First-principles data

hexagonal La2O3 (space group P-3m1), Y on La's site, charge +1, spin 1/2, about C1 symmetry, nucleus: La with 7 O at 2.32 to 2.80 Å, 2.8 Å from the atom with the most spin by r²SCAN on HSE06 geometries → Voronoi atomic spin population ρ -0.005 electrons